DFT results

| compound | symmetry | theory | average volume per atom [Å³ per atom] |
|---|---|---|---|
| Ti3V3C4 | P3m1 | r2SCAN meta-GGA | 11.4 |